{"compound": "HgZn4Te5", "space_group": "P21", "system": "(001) surface", "method": "r2SCAN+rVV10", "surface energy [J/m2]": 0.35}
{"compound": "AsOCl", "space_group": "P212121", "system": "(301) surface", "method": "r2SCAN+rVV10", "surface energy [J/m2]": 0.16}
{"compound": "Cs2PdP2", "space_group": "Cmcm", "system": "(1 1 0) surface", "method": "r2SCAN+rVV10", "surface energy [J/m2]": 0.32}
{"compound": "inverse Heusler Fe2CoSi", "space_group": "F-43m", "system": "(1 1 1) surface", "method": "r2SCAN", "surface energy [J/m2]": 2.56}
{"compound": "LiMg2AlS4", "space_group": "I-4", "system": "(1 0 2) surface", "method": "r2SCAN", "surface energy [J/m2]": 0.70}
{"compound": "Na7Ca2Pd", "space_group": "P4/mmm", "system": "(0 0 1) surface", "method": "r2SCAN", "surface energy [J/m2]": 0.21}
{"compound": "HfNb3C4", "space_group": "P-3m1", "system": "(01-13) surface", "method": "r2SCAN", "surface energy [J/m2]": 2.41}
{"compound": "Ac2InGe2", "space_group": "P4/mbm", "system": "(3 0 1) surface", "method": "PBEsol", "surface energy [J/m2]": 0.89}
{"compound": "InBi2", "space_group": "P-3m1", "system": "(11-20) surface", "method": "r2SCAN+rVV10", "surface energy [J/m2]": 0.49}
{"compound": "Ba2AgP", "space_group": "Fm-3m", "system": "(3 2 1) surface", "method": "r2SCAN+rVV10", "surface energy [J/m2]": 0.61}
{"compound": "PbSb2O6-type calcium metaantimonate", "system": "(10-11) surface", "method": "r2SCAN", "surface energy [J/m2]": 1.06}
{"compound": "CaLaAg2O4", "space_group": "P4/mmm", "system": "(1 0 1) surface", "method": "r2SCAN", "remark": "perhaps lowered by a distortion", "surface energy [J/m2]": 0.50}
{"compound": "Mg2Ti3O8", "space_group": "P-1", "system": "(201) surface", "method": "r2SCAN", "surface energy [J/m2]": 1.23}
{"compound": "Mg2GaAlO5", "space_group": "Ima2", "system": "(1 0 1) surface", "method": "r2SCAN", "remark": "perhaps lowered by a distortion", "surface energy [J/m2]": 1.55}
{"compound": "Er2Hg3Ga", "space_group": "P3m1", "system": "(10-11) surface", "method": "r2SCAN", "remark": "perhaps lowered by a distortion", "surface energy [J/m2]": 1.10}
{"compound": "Cs4Te3S3", "space_group": "P2_1", "system": "(2 0 -1) surface", "method": "r2SCAN+rVV10", "surface energy [J/m2]": 0.29}